With r2SCAN meta-GGA, we obtain for a germanium-for-silicon substitution (site 4 of 4) in monoclinic IrNb4Pd3Si4 (Pm) (1 of 8 replaced) a density of states within about 0.4 eV of the Fermi level of 0.500 states/eV per atom.
Calculations on a neutral Ir vacancy (next to 10 Ir and 2 Nb) in NbIr8 (I4/mmm) (27-atom cell) with HSEsol yield a density of states within about 0.4 eV of the Fermi level of 0.718 states/eV per atom.